Calculated properties

Task: estimate the r2SCAN result for orthorhombic CsN₂₀Si₁₀Ta₄W in Amm2 (remark: the magnetic order is undecided).
Answer: magnetic moment per atom 0.0 μB per atom

Q: What does r2SCAN+U+rVV10 give for monoclinic F₆NiSr₂ in P2₁/c (remark: the magnetic order is undecided)?
A: The magnetic moment per atom is 0.2 μB per atom.